Computed values

At the r2SCAN+rVV10 with HSE06 band edges level, a NaTl-type LiGa (110) contact on c-BN (110) (remark: this method failed a lab check: a barrier's change between two metals on one substrate) shows an n-type barrier height of 2.83 eV and a p-type barrier height of 2.97 eV. At the r2SCAN+rVV10 with HSE06 band edges level, Fm-3m TiN(100) on F-43m AlP(110) (remark: this method failed a lab check: a barrier's change between two metals on one substrate) shows an n-type barrier height of 0.712 eV and a p-type barrier height of 1.55 eV. At the r2SCAN+rVV10 with HSE06 band edges level, the arsenic (0001)–1L antimonene interface (remark: this method failed a lab check: a barrier's change between two contacts, against spectra) shows an n-type barrier height of 0.720 eV and a p-type barrier height of 0.750 eV. According to r2SCAN+rVV10 with HSE06 band edges, a cubic scandium dodecaboride (100) contact on tetragonal barium peroxide (001) (remark: this method failed a lab check: a barrier's change between two metals on one substrate) has an n-type barrier height of 0.626 eV and a p-type barrier height of 3.23 eV. According to r2SCAN+rVV10 with HSE06 band edges, a hexagonal manganese antimonide (10-11) contact on hexagonal cadmium sulfide (10-10) (remark: this method failed a lab check: a barrier's change between two metals on one substrate) has an n-type barrier height of 0.182 eV and a p-type barrier height of 2.01 eV. At the r2SCAN+rVV10 with HSE06 band edges level, P4/nmm Ta2Se(001) on P42/mnm GeO2(100) (remark: this method failed a lab check: a barrier's change between two metals on one substrate) shows an n-type barrier height of -0.136 eV and a p-type barrier height of 3.89 eV. At the r2SCAN+rVV10 with HSE06 band edges level, Pnma NiSi(001) on P63/mmc WS2(0001) (remark: this method failed a lab check: a barrier's change between two metals on one substrate) shows an n-type barrier height of 0.488 eV and a p-type barrier height of 1.02 eV. According to r2SCAN+rVV10 with HSE06 band edges, a B2 PrMg (100) contact on cubic beryllium selenide (110) (remark: this method failed a lab check: a barrier's change between two metals on one substrate; 4f levels left out) has an n-type barrier height of 0.991 eV and a p-type barrier height of 2.34 eV. According to r2SCAN+rVV10 with HSE06 band edges, Tl(0001) on LiNbO3(11−20) (lithium niobate structure) has an n-type barrier height of 0.628 eV. At the r2SCAN with hybrid band edges level, the a-Si0.7Er0.3O1.59N0.18/gallium nitride interface (remark: a learned potential made the glass; this method failed a lab check: barrier for electrons; 4f levels left out) shows a conduction band offset (Si0.7Er0.3O1.59N0.18 relative to GaN) of 3.02 eV. At the r2SCAN+rVV10 with HSE06 band edges level, Fddd TiSi2(001) on Pm-3m RbAu(110) (remark: this method failed a lab check: a barrier's change between two metals on one substrate) shows an n-type barrier height of -0.158 eV and a p-type barrier height of 0.338 eV. At the r2SCAN+rVV10 with HSE06 band edges level, a β-W (110) contact on cubic TiPtGe (110) (remark: this method failed a lab check: a barrier's change between two metals on one substrate) shows an n-type barrier height of 0.908 eV and a p-type barrier height of 0.597 eV. According to r2SCAN+rVV10 with HSE06 band edges, a cubic Ir3Ge7 (110) contact on trigonal tellurium (10-10) (remark: this method failed a lab check: a barrier's change between two metals on one substrate) has an n-type barrier height of 0.196 eV and a p-type barrier height of 0.215 eV. At the r2SCAN+rVV10 with HSE06 band edges level, I41md NbAs(103) on Ama2 Sr2GeSe4(010) (remark: this method failed a lab check: a barrier's change between two metals on one substrate) shows an n-type barrier height of 1.43 eV and a p-type barrier height of 1.20 eV. According to r2SCAN with HSE06 band edges, HfSi on InP(001) (remark: this method failed a lab check: a barrier's change between two contacts on one III–V crystal; this method failed a lab check: a barrier's change between two nitrides or other such compounds on Si or Ge) has an n-type barrier height of 0.138 eV and a p-type barrier height of 1.20 eV. At the r2SCAN+rVV10 with HSE06 band edges level, P6/mmm ZrB2(11-20) on R-3 CaPdF6(01-12) (remark: this method failed a lab check: a barrier's change between two metals on one substrate) shows an n-type barrier height of 0.796 eV and a p-type barrier height of 3.64 eV. According to r2SCAN with hybrid band edges, amorphous Zn0.6Ba0.4O1 on GaN (remark: a learned potential made the glass; this method failed a lab check: barrier for electrons) has a conduction band offset (Zn0.6Ba0.4O1 relative to GaN) of 0.553 eV. According to r2SCAN with HSE06 band edges, cadmium on boron arsenide (110) (remark: this method failed a lab check: a barrier's change between two contacts on one III–V crystal; this method failed a lab check: a barrier's change between two nitrides or other such compounds on Si or Ge) has an n-type barrier height of 1.49 eV and a p-type barrier height of 0.276 eV. According to r2SCAN+rVV10 with HSE06 band edges, I41/amd Mo2N(101) on P212121 BaSiO3(001) (remark: this method failed a lab check: a barrier's change between two metals on one substrate) has an n-type barrier height of 1.75 eV and a p-type barrier height of 4.71 eV. According to r2SCAN+rVV10 with HSE06 band edges, an AuCu3-type TmIn3 (100) contact on cubic cesium fluoride (100) (remark: this method failed a lab check: a barrier's change between two metals on one substrate; 4f levels left out) has an n-type barrier height of 0.821 eV and a p-type barrier height of 6.52 eV. At the r2SCAN+rVV10 with HSE06 band edges level, a cubic ruthenium aluminide (100) contact on rhombohedral sodium lutetium sulfide (0001), lattice match 4 (remark: this method failed a lab check: a barrier's change between two metals on one substrate) shows an n-type barrier height of 0.675 eV and a p-type barrier height of 2.57 eV. At the r2SCAN+rVV10 with HSE06 band edges level, a body-centered tetragonal indium (110) contact on cubic zinc sulfide (100) (remark: this method failed a lab check: a barrier's change between two metals on one substrate) shows an n-type barrier height of 1.31 eV and a p-type barrier height of 2.10 eV. As measured, In on ZnS has a Schottky barrier for electrons of 1.5 eV (300 K). At the r2SCAN+rVV10 with HSE06 band edges level, Fm-3m Pb(111) on R-3 CaPtF6(01-12) (remark: this method failed a lab check: a barrier's change between two metals on one substrate) shows an n-type barrier height of 1.10 eV and a p-type barrier height of 3.55 eV. At the r2SCAN+rVV10 with HSE06 band edges level, a cubic yttrium dihydride (111) contact on orthorhombic aluminum titanate (010) (remark: this method failed a lab check: a barrier's change between two metals on one substrate) shows an n-type barrier height of 0.436 eV and a p-type barrier height of 4.29 eV. According to r2SCAN+rVV10 with HSE06 band edges, a cubic niobium-germanium (100) contact on tetragonal zinc thiogallate (100) (remark: this method failed a lab check: a barrier's change between two metals on one substrate) has an n-type barrier height of 1.84 eV and a p-type barrier height of 1.73 eV. At the r2SCAN with HSE06 band edges level, ytterbium on Ga2AsP (001) (remark: this method failed a lab check: a barrier's change between two contacts on one III–V crystal; this method failed a lab check: a barrier's change between two nitrides or other such compounds on Si or Ge) shows an n-type barrier height of 0.532 eV and a p-type barrier height of 1.28 eV. At the r2SCAN+rVV10 with HSE06 band edges level, a bcc potassium (100) contact on monoclinic yttrium tantalate (001) (remark: this method failed a lab check: a barrier's change between two metals on one substrate) shows an n-type barrier height of 0.327 eV and a p-type barrier height of 5.31 eV. According to r2SCAN+rVV10 with HSE06 band edges, the arsenic (01-12)–1L platinum diselenide interface (remark: this method failed a lab check: a barrier's change between two contacts, against spectra) has an n-type barrier height of 0.537 eV and a p-type barrier height of 1.20 eV. According to r2SCAN+rVV10 with HSE06 band edges, an orthorhombic dinickel germanide (001) contact on hexagonal scandium oxysulfide (0001) (remark: this method failed a lab check: a barrier's change between two metals on one substrate) has an n-type barrier height of 1.17 eV and a p-type barrier height of 2.07 eV. At the r2SCAN+rVV10 with HSE06 band edges level, Pnnm CuSe2(010) on P-4m2 InGaAs2(100) [zincblende (110)] (remark: this method failed a lab check: a barrier's change between two metals on one substrate) shows an n-type barrier height of 0.173 eV and a p-type barrier height of 0.386 eV. According to r2SCAN+rVV10 with HSE06 band edges, a cubic lanthanum monoselenide (100) contact on trigonal CaMg2As2 (10-11) (remark: this method failed a lab check: a barrier's change between two metals on one substrate) has an n-type barrier height of 0.357 eV and a p-type barrier height of 1.49 eV. According to r2SCAN with hybrid band edges, the a-Si0.5Ta0.5O1.93N0.21/4H-SiC interface (remark: a learned potential made the glass; this method failed a lab check: barrier for electrons) has a conduction band offset (Si0.5Ta0.5O1.93N0.21 relative to 4H-SiC) of 0.927 eV.